Calculated properties

At the r2SCAN level, Ca:ZrO<sub>2</sub> in the antipolar Pbca phase, 6.25 cation% Ca, with compensating V_O on 3.12% of O sites (zero external stress, random alloy modelled by one Zr<sub>30</sub>Ca<sub>2</sub>O<sub>62</sub> SQS) (remark: not checked against measurements; the polar phase is strongly distorted) shows an energy relative to the polar Pca21 phase of -12.0 meV per formula unit.

According to LDA, P21/c ZrO<sub>2</sub> with 6.25% of the cations replaced by Ce (zero external stress, random alloy modelled by one Zr<sub>30</sub>Ce<sub>2</sub>O<sub>64</sub> SQS) (remark: not checked against measurements) has an energy relative to the polar Pca21 phase of -25.1 meV per formula unit.

At the r2SCAN+rVV10 level, Er:ZrO<sub>2</sub> in the antipolar Pbca phase, 12.5 cation% Er, with compensating V_O on 3.12% of O sites (zero external stress, random alloy modelled by one Zr<sub>28</sub>Er<sub>4</sub>O<sub>62</sub> SQS) (remark: not checked against measurements; a more distorted form of the stress-free polar phase is lower) shows an energy relative to the polar Pca21 phase of -19.0 meV per formula unit.

According to r2SCAN+rVV10, antipolar orthorhombic (Pbca) Hf0.5Zr0.5O2 with Gd on 6.25% of the cation sites and compensating vacancies on 1.56% of the O sites (stress-free, one quasi-random Hf15Zr15Gd2O63 cell) (remark: not checked against measurements) has an energy relative to the polar Pca21 phase of -12.3 meV per formula unit.

According to PBEsol, the non-polar orthorhombic Pbcn polymorph of HfO<sub>2</sub> with 3.12 cat.% Sn and uncompensated vacancies on 3.12% of O sites (zero external stress, random alloy modelled by one Hf<sub>31</sub>SnO<sub>62</sub> SQS) (remark: not checked against measurements) has an energy relative to the polar Pca21 phase of 61.8 meV per formula unit.

According to PBEsol, antipolar orthorhombic Hf<sub>0.5</sub>Zr<sub>0.5</sub>O<sub>2</sub> (space group Pbca) with substitutional scandium at 6.25% of cation sites, charge-compensating vacancies at 1.56% of O sites and uncompensated vacancies at another 1.56% of O sites (zero external stress, random alloy modelled by one Hf<sub>15</sub>Zr<sub>15</sub>Sc<sub>2</sub>O<sub>62</sub> SQS) (remark: not checked against measurements) has an energy relative to the polar Pca21 phase of -12.4 meV per formula unit.

According to r2SCAN, antipolar orthorhombic (Pbca) Hf0.5Zr0.5O2 with Ca on 6.25% of the cation sites and compensating vacancies on 3.12% of the O sites (stress-free, one quasi-random Hf15Zr15Ca2O62 cell) (remark: not checked against measurements) has an energy relative to the polar Pca21 phase of -14.8 meV per formula unit.

According to PBEsol, monoclinic (P21/c) HfO2 with La on 12.5% of the cation sites, Ge on 6.25% of the cation sites and compensating vacancies on 3.12% of the O sites (stress-free, one quasi-random Hf26La4Ge2O62 cell) (remark: not checked against measurements; the polar phase is strongly distorted; the monoclinic phase is strongly distorted) has an energy relative to the polar Pca21 phase of -6.8 meV per formula unit.

At the HSE06 on r2SCAN+rVV10 geometries level, aluminum–gadolinium co-doped tetragonal ZrO<sub>2</sub> (P42/nmc), on 3.12% and 3.12% of cation sites respectively, with 1.56% of O sites vacant as compensation (zero external stress, random alloy modelled by one Zr<sub>30</sub>AlGdO<sub>63</sub> SQS) (remark: the same calculation in r2SCAN+rVV10 missed its lab check) shows an energy relative to the polar Pca21 phase of -1.9 meV per formula unit.

According to HSE06 on r2SCAN+rVV10 geometries, monoclinic (P21/c) ZrO2 with Sc on 6.25% of the cation sites and Ta on 6.25% of the cation sites (stress-free, one quasi-random Zr28Sc2Ta2O64 cell) (remark: not checked against measurements) has an energy relative to the polar Pca21 phase of -62.8 meV per formula unit.

According to HSE06 on r2SCAN+rVV10 geometries, tin-doped tetragonal-phase ZrO<sub>2</sub> (P42/nmc), doping level 18.8% of cation sites (zero external stress, random alloy modelled by one Zr<sub>26</sub>Sn<sub>6</sub>O<sub>64</sub> SQS) (remark: the same calculation in r2SCAN+rVV10 missed its lab check) has an energy relative to the polar Pca21 phase of 20.7 meV per formula unit.

According to r2SCAN, P21/c Hf<sub>0.5</sub>Zr<sub>0.5</sub>O<sub>2</sub> with 3.12% of the cations replaced by Ge (zero external stress, random alloy modelled by one Zr<sub>16</sub>Hf<sub>15</sub>GeO<sub>64</sub> SQS) (remark: not checked against measurements) has an energy relative to the polar Pca21 phase of -51.8 meV per formula unit.

According to r2SCAN, charge-compensated Bi-doped tetragonal Hf<sub>0.5</sub>Zr<sub>0.5</sub>O<sub>2</sub> (P42/nmc) with Bi on 18.8% of cation sites and vacancies on 4.69% of O sites (zero external stress, random alloy modelled by one Hf<sub>13</sub>Zr<sub>13</sub>Bi<sub>6</sub>O<sub>61</sub> SQS) (remark: the same calculation in r2SCAN+rVV10 missed its lab check; the tetragonal cell is distorted, and is tetragonal only on average) has an energy relative to the polar Pca21 phase of -20.0 meV per formula unit.

At the LDA level, Ni-substituted m-phase Hf<sub>0.5</sub>Zr<sub>0.5</sub>O<sub>2</sub> (P21/c) with a Ni cation fraction of 9.38% and a compensating O-vacancy fraction of 4.69% (zero external stress, random alloy modelled by one Zr<sub>15</sub>Hf<sub>14</sub>Ni<sub>3</sub>O<sub>61</sub> SQS) (remark: not checked against measurements) shows an energy relative to the polar Pca21 phase of -31.4 meV per formula unit.

At the r2SCAN level, charge-compensated Ba-doped tetragonal ZrO<sub>2</sub> (P42/nmc) with Ba on 3.12% of cation sites and vacancies on 1.56% of O sites (zero external stress, random alloy modelled by one Zr<sub>31</sub>BaO<sub>63</sub> SQS) (remark: the same calculation in r2SCAN+rVV10 missed its lab check) shows an energy relative to the polar Pca21 phase of 29.5 meV per formula unit.

At the HSE06 on r2SCAN+rVV10 geometries level, cerium-doped tetragonal-phase Hf<sub>0.5</sub>Zr<sub>0.5</sub>O<sub>2</sub> (P42/nmc), doping level 3.12% of cation sites (zero external stress, random alloy modelled by one Zr<sub>16</sub>Hf<sub>15</sub>CeO<sub>64</sub> SQS) (remark: the same calculation in r2SCAN+rVV10 missed its lab check) shows an energy relative to the polar Pca21 phase of 47.6 meV per formula unit.

At the PBEsol level, monoclinic (P21/c) Hf0.5Zr0.5O2 with Y on 12.5% of the cation sites and Ta on 12.5% of the cation sites (stress-free, one quasi-random Hf12Zr12Y4Ta4O64 cell) (remark: not checked against measurements) shows an energy relative to the polar Pca21 phase of -40.2 meV per formula unit.

According to HSE06 on r2SCAN+rVV10 geometries, monoclinic (P21/c) HfO2 with V on 12.5% of the cation sites and N on 6.25% of the anion sites (stress-free, one quasi-random Hf28V4O60N4 cell) (remark: not checked against measurements) has an energy relative to the polar Pca21 phase of -42.8 meV per formula unit.

According to r2SCAN+rVV10, tetragonal (P42/nmc) Hf0.5Zr0.5O2 with Al on 6.25% of the cation sites and compensating vacancies on 1.56% of the O sites (stress-free, one quasi-random Hf15Zr15Al2O63 cell) (remark: this method missed its lab check) has an energy relative to the polar Pca21 phase of 13.8 meV per formula unit.

At the HSE06 on r2SCAN+rVV10 geometries level, the antipolar Pbca phase of Hf<sub>0.5</sub>Zr<sub>0.5</sub>O<sub>2</sub> with 3.12% Te substitution on the cation sublattice (zero external stress, random alloy modelled by one Zr<sub>16</sub>Hf<sub>15</sub>TeO<sub>64</sub> SQS) (remark: not checked against measurements) shows an energy relative to the polar Pca21 phase of -5.8 meV per formula unit.

At the PBEsol level, Ca-substituted m-phase ZrO<sub>2</sub> (P21/c) with a Ca cation fraction of 3.12% and a compensating O-vacancy fraction of 1.56% (zero external stress, random alloy modelled by one Zr<sub>31</sub>CaO<sub>63</sub> SQS) (remark: not checked against measurements) shows an energy relative to the polar Pca21 phase of -46.7 meV per formula unit.

At the PBEsol level, tetragonal (P42/nmc) ZrO2 with Mn on 3.12% of the cation sites and compensating vacancies on 1.56% of the O sites (stress-free, one quasi-random Zr31MnO63 cell) (remark: the same calculation in r2SCAN+rVV10 missed its lab check) shows an energy relative to the polar Pca21 phase of 17.6 meV per formula unit.

According to PBEsol, tetragonal (P42/nmc) ZrO2 with La on 12.5% of the cation sites and compensating vacancies on 3.12% of the O sites, with the dopants filling adjacent cation planes in turn, normal to the polar phase's a axis (Zr<sub>28</sub>La<sub>4</sub>O<sub>62</sub> supercell, zero stress) (remark: the same calculation in r2SCAN+rVV10 missed its lab check; a more distorted form of the stress-free polar phase is lower; the tetragonal cell is distorted, and is tetragonal only on average) has an energy relative to the polar Pca21 phase of -47.2 meV per formula unit.

At the r2SCAN level, Y-Nb co-doped m-Hf<sub>0.5</sub>Zr<sub>0.5</sub>O<sub>2</sub> (P21/c), 12.5 cat% Y and 12.5 cat% Nb (zero external stress, random alloy modelled by one Hf<sub>12</sub>Zr<sub>12</sub>Y<sub>4</sub>Nb<sub>4</sub>O<sub>64</sub> SQS) (remark: not checked against measurements) shows an energy relative to the polar Pca21 phase of -35.4 meV per formula unit.